Computed values

- amorphous phase of In-Ga-Zn-O with 1:3:6 cation stoichiometry, O vacancy (charge +1; the missing O was bonded to 4 Zn; nearest metals Zn at 1.9 Å, Zn at 2.0 Å, Zn at 2.3 Å, Zn at 2.5 Å and Zn at 2.6 Å): HSE06 on r2SCAN geometries (remark: not checked against measurements; a learned potential made the glass; it may ionize in a larger cell; this form is never the stable one in HSE06) standard deviation of the complete electron paramagnetic resonance line shape from hyperfine coupling to indium, gallium and hydrogen nuclei 22.1 mT, root-mean-square width of the entire electron spin resonance spectrum arising from indium, gallium and hydrogen hyperfine interactions (neglecting the nucleus that broadens it most) 15.4 mT, PR_spin (fraction of cell, ≈150 atoms) 0.086
- amorphous ternary oxide containing gallium and zinc in a mole ratio of 1 to 1, O vacancy (charge +1; the missing O was bonded to 2 Ga and 1 Zn; nearest metals Ga at 1.6 Å, Ga at 1.8 Å, Zn at 2.5 Å, Ga at 3.0 Å and Zn at 3.3 Å): r²SCAN (remark: not checked against measurements; a learned potential made the glass; this form is never the stable one in HSE06) standard deviation of the complete electron paramagnetic resonance line shape from hyperfine coupling to indium, gallium and hydrogen nuclei 85.9 mT, root-mean-square width of the entire electron spin resonance spectrum arising from indium, gallium and hydrogen hyperfine interactions (neglecting the nucleus that broadens it most) 16.0 mT, PR_spin (fraction of cell, ≈160 atoms) 0.041
- amorphous InGaZnO4, O vacancy (charge +1; the missing O was bonded to 1 In and 3 Ga; nearest metals Ga at 2.0 Å, Ga at 2.3 Å, Ga at 2.4 Å, In at 2.5 Å and Ga at 3.7 Å): r²SCAN (remark: not checked against measurements; a learned potential made the glass; it may ionize in a larger cell; this form is never the stable one in HSE06) standard deviation of the complete electron paramagnetic resonance line shape from hyperfine coupling to indium, gallium and hydrogen nuclei 101.3 mT, root-mean-square width of the entire electron spin resonance spectrum arising from indium, gallium and hydrogen hyperfine interactions (neglecting the nucleus that broadens it most) 39.2 mT, PR_spin (fraction of cell, ≈170 atoms) 0.035
- amorphous phase of In-Ga-Zn-O with 3:2:1 cation stoichiometry, O vacancy (charge +1; the missing O was bonded to 1 In and 2 Ga; nearest metals Ga at 1.8 Å, Ga at 2.1 Å, In at 2.6 Å, Ga at 3.3 Å and Zn at 3.6 Å): HSE06 on r2SCAN geometries (remark: not checked against measurements; a learned potential made the glass; it may ionize in a larger cell; this form is never the stable one in HSE06) standard deviation of the complete electron paramagnetic resonance line shape from hyperfine coupling to indium, gallium and hydrogen nuclei 72.1 mT, root-mean-square width of the entire electron spin resonance spectrum arising from indium, gallium and hydrogen hyperfine interactions (neglecting the nucleus that broadens it most) 25.9 mT, PR_spin (fraction of cell, ≈170 atoms) 0.038